First-principles data

## Ca₂Au₁₅Sb₂ (space group R-3m)
DFT-r2SCAN results
absorption of a small sphere in water (400 to 700 nm): 23 μm²/μm³
absorption of a small sphere in water (700 to 1350 nm): 4.0 μm²/μm³

## HoIrSi (space group Pnma)
DFT-r2SCAN results
absorption of a small sphere in water (400 to 700 nm): 12 μm²/μm³
absorption of a small sphere in water (700 to 1350 nm): 5.5 μm²/μm³

## TiGaAl₂ (space group P4/mmm)
DFT-r2SCAN results
absorption of a small sphere in water (400 to 700 nm): 13 μm²/μm³
absorption of a small sphere in water (700 to 1350 nm): 7.8 μm²/μm³

## CaMgAg (space group C2/m)
DFT-r2SCAN results
absorption of a small sphere in water (400 to 700 nm): 32 μm²/μm³
absorption of a small sphere in water (700 to 1350 nm): 3.2 μm²/μm³

## Ba₂Cu₄Zn₅ (space group C2/m)
DFT-r2SCAN results
absorption of a small sphere in water (400 to 700 nm): 25 μm²/μm³
absorption of a small sphere in water (700 to 1350 nm): 3.8 μm²/μm³

## Ba₂Ir₂ZnSn₃ (space group Cm)
DFT-r2SCAN results
absorption of a small sphere in water (400 to 700 nm): 21 μm²/μm³
absorption of a small sphere in water (700 to 1350 nm): 7.2 μm²/μm³

## TaRu3 (space group P63/mmc)
DFT-r2SCAN results
absorption of a small sphere in water (400 to 700 nm): 8.3 μm²/μm³
absorption of a small sphere in water (700 to 1350 nm): 2.9 μm²/μm³

## ordered In₀.₂Ga₀.₈ (space group Fmmm)
DFT-r2SCAN results
absorption of a small sphere in water (400 to 700 nm): 2.4 μm²/μm³
absorption of a small sphere in water (700 to 1350 nm): 0.79 μm²/μm³

## ScAgIn (space group P-6m2)
DFT-r2SCAN results
absorption of a small sphere in water (400 to 700 nm): 20 μm²/μm³
absorption of a small sphere in water (700 to 1350 nm): 4.3 μm²/μm³

## Mg₂Zn₃Ga₄ (space group Fmmm)
DFT-r2SCAN results
absorption of a small sphere in water (400 to 700 nm): 4.4 μm²/μm³
absorption of a small sphere in water (700 to 1350 nm): 1.2 μm²/μm³

## Y₂CuAu₄Ga₃ (space group P-4m2)
DFT-r2SCAN results
absorption of a small sphere in water (400 to 700 nm): 25 μm²/μm³
absorption of a small sphere in water (700 to 1350 nm): 4.7 μm²/μm³

## TiSnSe₄ (space group C2/m)
r²SCAN+rVV10 results
absorption of a small sphere in water (400 to 700 nm): 12 μm²/μm³
absorption of a small sphere in water (700 to 1350 nm): 5.2 μm²/μm³